{"formula": "Y3PdIn5", "sg": "P31m, trigonal", "case": "neutral interstitial In (In_i), 27-atom cell, chemical potentials of the pure elements", "xc": "HSE06", "remark": "doubtful: it includes the strain energy of another functional's geometry", "ΔEf [eV]": 2.36}
{"formula": "Zn10STe9", "sg": "P1, triclinic", "case": "neutral vacancy on the Te sublattice (VTe) (site 5 of 9), 40-atom cell, chemical potentials of the pure elements", "xc": "LDA", "remark": "doubtful: it includes the strain energy of another functional's geometry", "ΔEf [eV]": 3.38}
{"formula": "Sc2TeS", "sg": "P63/mmc, hexagonal", "case": "neutral vacancy on the S sublattice (VS), 32-atom cell, chemical potentials of the pure elements", "xc": "MACE-MPA-0 (machine-learned potential)", "ΔEf [eV]": 4.32}
{"formula": "AlSnS2", "sg": "R-3m", "case": "neutral Al vacancy, 28-atom cell, from the pure elements", "xc": "r²SCAN", "ΔEf [eV]": 3.41}
{"formula": "In6PAs4Sb", "sg": "P3m1, trigonal", "case": "neutral vacancy on the In sublattice (VIn) (site 2 of 6), 36-atom cell, chemical potentials of the pure elements", "xc": "r²SCAN", "ΔEf [eV]": 4.27}
{"formula": "Sn5Ge11", "sg": "P1, triclinic", "case": "neutral vacancy on the Sn sublattice (VSn) (site 1 of 5), 48-atom cell, Ge-rich growth conditions", "xc": "PBEsol", "ΔEf [eV]": 0.29}
{"formula": "InGa2P3", "sg": "P2, monoclinic", "case": "neutral vacancy on the P sublattice (VP) (next to 3 Ga and 1 In), 24-atom cell, chemical potentials of the pure elements", "xc": "HSE06", "remark": "doubtful: it includes the strain energy of another functional's geometry", "ΔEf [eV]": 3.10}
{"formula": "Hf4ZnInN2", "sg": "P-6m2, hexagonal", "case": "neutral vacancy on the N sublattice (VN), 32-atom cell, chemical potentials of the pure elements", "xc": "r²SCAN", "remark": "doubtful", "ΔEf [eV]": 4.65}
{"formula": "SrIr2In9", "sg": "P6/mmm", "case": "neutral In-on-Ir antisite, 36-atom cell, from the pure elements", "xc": "PBEsol", "ΔEf [eV]": 1.97}
{"formula": "La6SiP2S3", "sg": "C2/m, monoclinic", "case": "neutral vacancy on the S sublattice (VS) (site 2 of 2), 36-atom cell, chemical potentials of the pure elements", "xc": "LDA", "remark": "doubtful: it includes the strain energy of another functional's geometry", "ΔEf [eV]": 5.09}
{"formula": "Y3Ni8Ga", "sg": "Cm, monoclinic", "case": "neutral vacancy on the Y sublattice (VY) (next to 3 Ga, 12 Ni and 1 Y), 36-atom cell, chemical potentials of the pure elements", "xc": "SG4", "remark": "doubtful: it includes the strain energy of another functional's geometry", "ΔEf [eV]": 2.22}
{"formula": "HfZrCr4", "sg": "F-43m, cubic", "case": "neutral Cr antisite on the Hf site (CrHf), 24-atom cell, chemical potentials of the pure elements", "xc": "PET-OMat-S (machine-learned potential)", "ΔEf [eV]": 1.41}
{"formula": "CdZn7Se2Te6", "sg": "Pmm2, orthorhombic", "case": "neutral vacancy on the Zn sublattice (VZn) (site 4 of 5), 32-atom cell, chemical potentials of the pure elements", "xc": "r2SCAN+D3(BJ)", "ΔEf [eV]": 2.78}
{"formula": "ZrNbTe4", "sg": "C2/m, monoclinic", "case": "neutral Te antisite on the Nb site (TeNb), 36-atom cell, chemical potentials of the pure elements", "xc": "MACE-MPA-0 (machine-learned potential)", "remark": "doubtful: it includes the strain energy of another functional's geometry", "ΔEf [eV]": 1.77}
{"formula": "ZrTiN2", "sg": "I41/amd", "case": "neutral Ti-on-Zr antisite, 32-atom cell, from the pure elements", "xc": "HSE06", "remark": "doubtful: it includes the strain energy of another functional's geometry", "ΔEf [eV]": 0.18}
{"formula": "Y2IrNiAl", "sg": "Imm2", "case": "neutral Y vacancy, 30-atom cell, from the pure elements", "xc": "MACE-MPA-0 (machine-learned potential)", "ΔEf [eV]": 2.79}
{"formula": "Cd8SSeTe6", "sg": "R3m", "case": "neutral S-on-Te antisite (site 3 of 6), 48-atom cell, from the pure elements", "xc": "r²SCAN", "ΔEf [eV]": -0.40}
{"formula": "YIrZn4", "sg": "F-43m, cubic", "case": "neutral Y antisite on the Zn site (YZn), 24-atom cell, chemical potentials of the pure elements", "xc": "PBEsol", "ΔEf [eV]": 3.38}
{"formula": "MgZn2S3", "sg": "I-4m2, tetragonal", "case": "neutral interstitial Cu (Cu_i), 30-atom cell, chemical potentials of the pure elements", "xc": "PBEsol", "ΔEf [eV]": 2.68}
{"formula": "Zn3Al2Te6", "sg": "R3, rhombohedral", "case": "neutral vacancy on the Te sublattice (VTe) (site 3 of 4), 33-atom cell, chemical potentials of the pure elements", "xc": "HSE06", "remark": "doubtful: it includes the strain energy of another functional's geometry", "ΔEf [eV]": 2.75}
{"formula": "Pt5NiAl9", "sg": "P3m1, trigonal", "case": "neutral vacancy on the Al sublattice (VAl) (site 1 of 9), 45-atom cell, chemical potentials of the pure elements", "xc": "r²SCAN", "ΔEf [eV]": 2.38}
{"formula": "Sc2AgAl2", "sg": "P4/mbm, tetragonal", "case": "neutral Ag antisite on the Sc site (AgSc), 30-atom cell, chemical potentials of the pure elements", "xc": "LDA", "remark": "doubtful: it includes the strain energy of another functional's geometry", "ΔEf [eV]": 1.36}
{"formula": "W3GaAl3Ge2", "sg": "C2, monoclinic", "case": "neutral interstitial C (C_i), 27-atom cell, chemical potentials of the pure elements", "xc": "vdW-DF3-opt1", "remark": "doubtful: it includes the strain energy of another functional's geometry", "ΔEf [eV]": 2.14}
{"formula": "Hf3ZrS5Te3", "sg": "P3m1, trigonal", "case": "neutral Te antisite on the S site (TeS) (site 1 of 5), 48-atom cell, chemical potentials of the pure elements", "xc": "r2SCAN+D3(BJ)-ATM", "remark": "doubtful: it includes the strain energy of another functional's geometry", "ΔEf [eV]": 1.44}
{"formula": "ScInGaN3", "sg": "Cc, monoclinic", "case": "neutral vacancy on the In sublattice (VIn), 36-atom cell, chemical potentials of the pure elements", "xc": "PBEsol", "ΔEf [eV]": 6.43}
{"formula": "Zr4AuGa", "sg": "P4/mcc, tetragonal", "case": "neutral interstitial Au (Au_i), 24-atom cell, chemical potentials of the pure elements", "xc": "PET-OMat-S (machine-learned potential)", "ΔEf [eV]": 1.64}
{"formula": "KCu3Se2", "sg": "C2/m", "case": "neutral Se vacancy (4-fold site), 36-atom cell, from the pure elements", "xc": "LDA", "remark": "doubtful: it includes the strain energy of another functional's geometry", "ΔEf [eV]": 2.15}
{"formula": "Mg2YSnN", "sg": "P4/mmm, tetragonal", "case": "neutral Sn antisite on the Y site (SnY), 30-atom cell, chemical potentials of the pure elements", "xc": "HSE06", "remark": "doubtful: it includes the strain energy of another functional's geometry", "ΔEf [eV]": 4.62}
{"formula": "MnWO4", "sg": "Cmcm, orthorhombic", "case": "neutral interstitial O (O_i), 36-atom cell, chemical potentials of the pure elements", "xc": "r²SCAN", "remark": "not the ground state", "ΔEf [eV]": -0.53}
{"formula": "Zr4AlC2Sb", "sg": "P-6m2", "case": "neutral Sb vacancy, 32-atom cell, from the pure elements", "xc": "r²SCAN", "ΔEf [eV]": 1.90}
{"formula": "Zn3Al2O6", "sg": "R3m, rhombohedral", "case": "neutral vacancy on the Zn sublattice (VZn) (site 2 of 3), 44-atom cell, chemical potentials of the pure elements", "xc": "PBEsol", "ΔEf [eV]": 5.44}
{"formula": "TaP", "sg": "I41md, tetragonal", "case": "neutral interstitial N (N_i), 36-atom cell, P-rich growth conditions", "xc": "rev-vdW-DF2", "remark": "doubtful: it includes the strain energy of another functional's geometry", "ΔEf [eV]": 1.32}